Computed values

We ran harmonic transition-state theory on rev-vdW-DF2 on the surface reaction [Ni(CH3C(O)CHC(CH2)O)(acac)]_ad → [Ni(acac)]_ad + [CH3C(O)CHC(CH2)O]_ad on the (111) facet of Ni (acac: acetylacetonate) (remark: this method missed its lab check on barriers) and found that its base-10 logarithm of the forward reaction rate constant in s⁻¹ at 200 °C is 3.1, its base-10 logarithm of the forward reaction rate constant in s⁻¹ at 300 °C is 5.0, its base-10 logarithm of the forward reaction rate constant in s⁻¹ at 400 °C is 6.2 and its log10 of the backward rate constant in site⁻¹ s⁻¹ at 300 °C and unit coverages is 8.6. We ran harmonic transition-state theory on RPBE//rev-vdW-DF2 on the reaction Al(Me-amd)(CH3)* → Al(Me-amd)* + CH3* on Ru(0001) (Me-amd: N,N'-dimethylacetamidinate) (remark: no saddle, as the path falls straight to the products) and found that its base-10 logarithm of the forward reaction rate constant in s⁻¹ at 200 °C is 6.9, its base-10 logarithm of the forward reaction rate constant in s⁻¹ at 300 °C is 7.8, its base-10 logarithm of the forward reaction rate constant in s⁻¹ at 400 °C is 8.4 and its log10 of the backward rate constant in site⁻¹ s⁻¹ at 300 °C and unit coverages is 13.1. We ran harmonic transition-state theory on r2SCAN+rVV10//rev-vdW-DF2 on the reaction SiI3* → SiI2* + I* on Mo(321) (remark: the same calculation in rev-vdW-DF2 missed its lab check on barriers; a reactant or product has no intact minimum; further bonds break past the saddle) and found that its base-10 logarithm of the forward reaction rate constant in s⁻¹ at 200 °C is 12.1, its base-10 logarithm of the forward reaction rate constant in s⁻¹ at 300 °C is 12.1 and its base-10 logarithm of the forward reaction rate constant in s⁻¹ at 400 °C is 12.1. When *CH3C(O)CHC(O)CH2O + *O → *CH3C(O)CHC(O)CHO + *OH on Cu(111) is calculated with harmonic transition-state theory on RPBE//rev-vdW-DF2, the log10(k_f/s⁻¹) at 200 °C, per site at unit coverages is 7.0, the log10(k_f/s⁻¹) at 300 °C, per site at unit coverages is 8.1, the log10(k_f/s⁻¹) at 400 °C, per site at unit coverages is 8.8 and the log10 of the backward rate constant in site⁻¹ s⁻¹ at 300 °C and unit coverages is 6.9. When chlorine abstraction from CpTiCl3* by AlCl2* yielding CpTiCl2* and AlCl3* on the Al-terminated (110) surface of Al3Ti is calculated with harmonic transition-state theory on r2SCAN+rVV10//rev-vdW-DF2 (remark: the same calculation in rev-vdW-DF2 missed its lab check on barriers; may include the slab's own magnetism; the path may rise further; only an estimate, as no saddle converged), the log10(k_f/s⁻¹) at 200 °C, per site at unit coverages is 11.2, the log10(k_f/s⁻¹) at 300 °C, per site at unit coverages is 11.4, the log10(k_f/s⁻¹) at 400 °C, per site at unit coverages is 11.5 and the log10 of the backward rate constant in site⁻¹ s⁻¹ at 300 °C and unit coverages is 3.1. We ran harmonic transition-state theory on RPBE//rev-vdW-DF2 on the reaction AlCpI2* → AlI2* + (Cp)* on Al/Ni-terminated NiAl(110) and found that its base-10 logarithm of the forward reaction rate constant in s⁻¹ at 200 °C is 5.9, its base-10 logarithm of the forward reaction rate constant in s⁻¹ at 300 °C is 6.8, its base-10 logarithm of the forward reaction rate constant in s⁻¹ at 400 °C is 7.4, its log10 of the backward rate constant in site⁻¹ s⁻¹ at 300 °C and unit coverages is 8.6 and its reactive sticking coefficient at 300 °C (log10) is -8.0. When the elementary step CCH2CH2C* + * → CCH2CHC* + H* on Ir(111) is calculated with harmonic transition-state theory on optB88-vdW//rev-vdW-DF2 (remark: the same calculation in rev-vdW-DF2 missed its lab check on barriers), the base-10 logarithm of the forward reaction rate constant in s⁻¹ at 200 °C is 2.8, the base-10 logarithm of the forward reaction rate constant in s⁻¹ at 300 °C is 4.6, the base-10 logarithm of the forward reaction rate constant in s⁻¹ at 400 °C is 5.9 and the log10 of the backward rate constant in site⁻¹ s⁻¹ at 300 °C and unit coverages is 6.7. We ran harmonic transition-state theory on optB88-vdW//rev-vdW-DF2 on the reaction Ti(N(CH3)2)(NH2)* → Ti(NH2)* + N(CH3)2* on N/Ti-terminated TiN(100) (remark: the same calculation in rev-vdW-DF2 missed its lab check on barriers) and found that its base-10 logarithm of the forward reaction rate constant in s⁻¹ at 200 °C is -8.2, its base-10 logarithm of the forward reaction rate constant in s⁻¹ at 300 °C is -4.6, its base-10 logarithm of the forward reaction rate constant in s⁻¹ at 400 °C is -2.0 and its log10 of the backward rate constant in site⁻¹ s⁻¹ at 300 °C and unit coverages is 9.4. When the reaction Co(acac)3* + H* → Co(acac)2* + Hacac* on Al/Co-terminated CoAl(110) (Hacac: acetylacetone (enol), acac: acetylacetonate) is calculated with harmonic transition-state theory on r2SCAN+rVV10//rev-vdW-DF2 (remark: the same calculation in rev-vdW-DF2 missed its lab check on barriers; the energy of spin polarization is rev-vdW-DF2's; may be too high, as its change with spin is borrowed; a lower minimum lies just before the saddle; DFT didn't follow the whole path; the slab's lower magnetic state isn't used), the log10(k_f/s⁻¹) at 200 °C, per site at unit coverages is -7.1, the log10(k_f/s⁻¹) at 300 °C, per site at unit coverages is -3.6 and the log10(k_f/s⁻¹) at 400 °C, per site at unit coverages is -1.0. When the elementary step SiF2I* → SiFI* + F* on Si-terminated MoSi2(10-11) (hexagonal phase) is calculated with harmonic transition-state theory on RPBE//rev-vdW-DF2, the base-10 logarithm of the forward reaction rate constant in s⁻¹ at 200 °C is 9.4, the base-10 logarithm of the forward reaction rate constant in s⁻¹ at 300 °C is 9.9 and the base-10 logarithm of the forward reaction rate constant in s⁻¹ at 400 °C is 10.2. When the reaction cyclo[C(CH2CH3)(SiH3)CHCHCHCH]* → (EtCp)* + SiH3* on Si-terminated IrSi(011) (axes b < a < c) is calculated with harmonic transition-state theory on rev-vdW-DF2 (remark: this method missed its lab check on barriers; a much lower path may exist; it probably has a faster way to split; further bonds break past the saddle), the base-10 logarithm of the forward reaction rate constant in s⁻¹ at 200 °C is -0.5, the base-10 logarithm of the forward reaction rate constant in s⁻¹ at 300 °C is 2.2, the base-10 logarithm of the forward reaction rate constant in s⁻¹ at 400 °C is 4.0, the log10 of the backward rate constant in site⁻¹ s⁻¹ at 300 °C and unit coverages is -8.0 and the reactive sticking coefficient at 300 °C (log10) is -1.9. When the surface step SiI(ads) → I(ads) + Si(ads) on NiSi2(111) with Si termination is calculated with harmonic transition-state theory on RPBE//rev-vdW-DF2 (remark: the saddle is mainly another motion than the bond's breaking), the base-10 logarithm of the forward reaction rate constant in s⁻¹ at 200 °C is 8.4, the base-10 logarithm of the forward reaction rate constant in s⁻¹ at 300 °C is 9.1, the base-10 logarithm of the forward reaction rate constant in s⁻¹ at 400 °C is 9.6 and the log10 of the backward rate constant in site⁻¹ s⁻¹ at 300 °C and unit coverages is 5.2. We ran harmonic transition-state theory on rev-vdW-DF2 on the reaction SiI3CH3* → SiI2CH3* + I* on Si-terminated tetragonal WSi2(112) (remark: this method missed its lab check on barriers) and found that its base-10 logarithm of the forward reaction rate constant in s⁻¹ at 200 °C is 10.4, its base-10 logarithm of the forward reaction rate constant in s⁻¹ at 300 °C is 10.9, its base-10 logarithm of the forward reaction rate constant in s⁻¹ at 400 °C is 11.2, its log10 of the backward rate constant in site⁻¹ s⁻¹ at 300 °C and unit coverages is -2.8 and its reactive sticking coefficient at 300 °C (log10) is -0.3. We ran harmonic transition-state theory on rev-vdW-DF2 on the reaction Ta(N(CH3)2)3(NH)* → Ta(N(CH3)2)3N* + H* on N-terminated ε-TaN(10-11) (remark: this method missed its lab check on barriers) and found that its base-10 logarithm of the forward reaction rate constant in s⁻¹ at 200 °C is 0.4, its base-10 logarithm of the forward reaction rate constant in s⁻¹ at 300 °C is 2.6, its base-10 logarithm of the forward reaction rate constant in s⁻¹ at 400 °C is 4.1 and its log10 of the backward rate constant in site⁻¹ s⁻¹ at 300 °C and unit coverages is -5.9. When the reaction Al(CH3)3Br* → Al(CH3)2Br* + CH3* on Al-terminated γ-TiAl(110) is calculated with harmonic transition-state theory on RPBE//rev-vdW-DF2, the base-10 logarithm of the forward reaction rate constant in s⁻¹ at 200 °C is 1.8, the base-10 logarithm of the forward reaction rate constant in s⁻¹ at 300 °C is 3.6, the base-10 logarithm of the forward reaction rate constant in s⁻¹ at 400 °C is 4.8 and the log10 of the backward rate constant in site⁻¹ s⁻¹ at 300 °C and unit coverages is 0.8. We ran harmonic transition-state theory on optB88-vdW//rev-vdW-DF2 on the elementary step CCO* + * → C2* + O* on Co(0001) (remark: the same calculation in rev-vdW-DF2 missed its lab check on barriers) and found that its base-10 logarithm of the forward reaction rate constant in s⁻¹ at 200 °C is -8.3, its base-10 logarithm of the forward reaction rate constant in s⁻¹ at 300 °C is -4.8, its base-10 logarithm of the forward reaction rate constant in s⁻¹ at 400 °C is -2.3 and its log10 of the backward rate constant in site⁻¹ s⁻¹ at 300 °C and unit coverages is -2.9.